a-(Hf<sub>0.64</sub>Si<sub>0.22</sub>Zr<sub>0.14</sub>)O<sub>2</sub> by r2SCAN with HSE06's shift (remark: a learned potential made the glass) → calculated optical gap E<sub>opt</sub> from Tauc extrapolation 5.417 eV, optical constant n at 633 nm 1.988
amorphous Ti-doped Ta<sub>2</sub>O<sub>5</sub> (18 cation % Ti) by r2SCAN with HSE06's shift (remark: a learned potential made the glass) → calculated optical gap E<sub>opt</sub> from Tauc extrapolation 4.409 eV, optical constant n at 633 nm 2.144
amorphous Nb40Ti34La26 oxide by r2SCAN with HSE06's shift (remark: a learned potential made the glass) → calculated optical gap E<sub>opt</sub> from Tauc extrapolation 4.303 eV, optical constant n at 633 nm 2.169
a-Hf-Al-Zr-O (cation ratio Hf:Al:Zr = 72:17:11) by r2SCAN with HSE06's shift (remark: a learned potential made the glass) → calculated optical gap E<sub>opt</sub> from Tauc extrapolation 5.417 eV, optical constant n at 633 nm 2.068
a-Al-Si-Zr-O (cation ratio Al:Si:Zr = 58:24:18) by r2SCAN with HSE06's shift (remark: a learned potential made the glass) → calculated optical gap E<sub>opt</sub> from Tauc extrapolation 5.537 eV, optical constant n at 633 nm 1.733
a-Ta-Lu-O (cation ratio Ta:Lu = 69:31) by r2SCAN with HSE06's shift (remark: a learned potential made the glass) → calculated optical gap E<sub>opt</sub> from Tauc extrapolation 4.780 eV, optical constant n at 633 nm 2.027
amorphous Sb16Si16Se68 by r2SCAN with HSE06's shift (remark: a learned potential made the glass; this method failed a lab check: Tauc gap, between like materials) → calculated optical gap E<sub>opt</sub> from Tauc extrapolation 1.710 eV
amorphous germanium-silicon-sulfur (23 at.% Ge, 10 at.% Si and 67 at.% S) by r2SCAN with HSE06's shift (remark: a learned potential made the glass; this method failed a lab check: Tauc gap, between like materials) → calculated optical gap E<sub>opt</sub> from Tauc extrapolation 2.356 eV
amorphous Ta61Al39 oxide by r2SCAN with HSE06's shift (remark: a learned potential made the glass) → calculated optical gap E<sub>opt</sub> from Tauc extrapolation 4.892 eV, optical constant n at 633 nm 1.960
amorphous germanium-antimony-selenium (14 at.% Ge, 18 at.% Sb and 68 at.% Se) by r2SCAN with HSE06's shift (remark: a learned potential made the glass; this method failed a lab check: Tauc gap, between like materials) → calculated optical gap E<sub>opt</sub> from Tauc extrapolation 1.599 eV
a-Si<sub>33.6</sub>Sr<sub>7.9</sub>O<sub>25.8</sub>N<sub>32.8</sub> by r2SCAN with HSE06's shift (remark: a learned potential made the glass) → calculated optical gap E<sub>opt</sub> from Tauc extrapolation 4.738 eV, optical constant n at 633 nm 1.819
a-Hf-Pb-O (cation ratio Hf:Pb = 50:50) by r2SCAN with HSE06's shift (remark: a learned potential made the glass) → calculated optical gap E<sub>opt</sub> from Tauc extrapolation 3.157 eV, optical constant n at 633 nm 2.277
a-La<sub>38.1</sub>Al<sub>4.2</sub>O<sub>46.2</sub>N<sub>11.5</sub> by r2SCAN with HSE06's shift (remark: a learned potential made the glass) → calculated optical gap E<sub>opt</sub> from Tauc extrapolation 3.321 eV, optical constant n at 633 nm 2.210
amorphous Si77Ti23 oxide by r2SCAN with HSE06's shift (remark: a learned potential made the glass) → calculated optical gap E<sub>opt</sub> from Tauc extrapolation 5.004 eV, optical constant n at 633 nm 1.610
amorphous silicon-tellurium-selenium (17 at.% Si, 67 at.% Te and 16 at.% Se) by r2SCAN with HSE06's shift (remark: a learned potential made the glass; this method failed a lab check: Tauc gap, between like materials) → calculated optical gap E<sub>opt</sub> from Tauc extrapolation 0.739 eV
a-Si-P-Ge-O (cation ratio Si:P:Ge = 70:16:14) by r2SCAN with HSE06's shift (remark: a learned potential made the glass) → calculated optical gap E<sub>opt</sub> from Tauc extrapolation 6.116 eV, optical constant n at 633 nm 1.501
a-Nb-Ti-O (cation ratio Nb:Ti = 65:35) by r2SCAN with HSE06's shift (remark: a learned potential made the glass) → calculated optical gap E<sub>opt</sub> from Tauc extrapolation 4.119 eV, optical constant n at 633 nm 2.248
amorphous Zr61Ta33Nb6 oxide by r2SCAN with HSE06's shift (remark: a learned potential made the glass) → calculated optical gap E<sub>opt</sub> from Tauc extrapolation 4.676 eV, optical constant n at 633 nm 2.175
amorphous germanium-tellurium-selenium (22 at.% Ge, 46 at.% Te and 32 at.% Se) by r2SCAN with HSE06's shift (remark: a learned potential made the glass; this method failed a lab check: Tauc gap, between like materials) → calculated optical gap E<sub>opt</sub> from Tauc extrapolation 0.827 eV
a-(Al<sub>0.63</sub>Y<sub>0.37</sub>)<sub>2</sub>O<sub>3</sub> by r2SCAN with HSE06's shift (remark: a learned potential made the glass) → calculated optical gap E<sub>opt</sub> from Tauc extrapolation 5.697 eV, optical constant n at 633 nm 1.799
amorphous Ta51Zr49 oxide by r2SCAN with HSE06's shift (remark: a learned potential made the glass) → calculated optical gap E<sub>opt</sub> from Tauc extrapolation 4.799 eV, optical constant n at 633 nm 2.153
amorphous germanium-arsenic-tellurium (29 at.% Ge, 12 at.% As and 59 at.% Te) by r2SCAN with HSE06's shift (remark: a learned potential made the glass; this method failed a lab check: Tauc gap, between like materials) → calculated optical gap E<sub>opt</sub> from Tauc extrapolation 0.716 eV
amorphous In45Sn34Si21 oxide by r2SCAN with HSE06's shift (remark: a learned potential made the glass) → calculated optical gap E<sub>opt</sub> from Tauc extrapolation 2.775 eV, optical constant n at 633 nm 1.960
a-Hf<sub>20.6</sub>La<sub>14.9</sub>Zr<sub>4.8</sub>O<sub>32.2</sub>N<sub>27.4</sub> by r2SCAN with HSE06's shift (remark: a learned potential made the glass) → calculated optical gap E<sub>opt</sub> from Tauc extrapolation 3.122 eV, optical constant n at 633 nm 2.419
a-Si<sub>33.7</sub>B<sub>2.5</sub>O<sub>49.1</sub>N<sub>14.7</sub> by r2SCAN with HSE06's shift (remark: a learned potential made the glass) → calculated optical gap E<sub>opt</sub> from Tauc extrapolation 5.563 eV, optical constant n at 633 nm 1.587
a-Si<sub>29.6</sub>Ba<sub>12.1</sub>O<sub>32</sub>N<sub>26.2</sub> by r2SCAN with HSE06's shift (remark: a learned potential made the glass) → calculated optical gap E<sub>opt</sub> from Tauc extrapolation 4.653 eV, optical constant n at 633 nm 1.800
amorphous Zr60Hf32La8 oxide by r2SCAN with HSE06's shift (remark: a learned potential made the glass) → calculated optical gap E<sub>opt</sub> from Tauc extrapolation 5.248 eV, optical constant n at 633 nm 2.146
amorphous Si52Al24B24 oxide by r2SCAN with HSE06's shift (remark: a learned potential made the glass) → calculated optical gap E<sub>opt</sub> from Tauc extrapolation 6.993 eV, optical constant n at 633 nm 1.496
a-Ti-Al-Hf-O (cation ratio Ti:Al:Hf = 35:34:31) by r2SCAN with HSE06's shift (remark: a learned potential made the glass) → calculated optical gap E<sub>opt</sub> from Tauc extrapolation 4.234 eV, optical constant n at 633 nm 2.077
a-Si-Mg-Ge-O (cation ratio Si:Mg:Ge = 57:37:6) by r2SCAN with HSE06's shift (remark: a learned potential made the glass) → calculated optical gap E<sub>opt</sub> from Tauc extrapolation 5.672 eV, optical constant n at 633 nm 1.575
amorphous tin-germanium-selenium (12 at.% Sn, 21 at.% Ge and 67 at.% Se) by r2SCAN with HSE06's shift (remark: a learned potential made the glass; this method failed a lab check: Tauc gap, between like materials) → calculated optical gap E<sub>opt</sub> from Tauc extrapolation 1.355 eV
amorphous germanium-tellurium-selenium (47 at.% Ge, 23 at.% Te and 30 at.% Se) by r2SCAN with HSE06's shift (remark: a learned potential made the glass; this method failed a lab check: Tauc gap, between like materials) → calculated optical gap E<sub>opt</sub> from Tauc extrapolation 0.641 eV